Simulation summary

tetragonal ScZr2Pt9 in P4/mmm, #123 | r2SCAN meta-GGA | formation energy from the elements: -1.13 eV per atom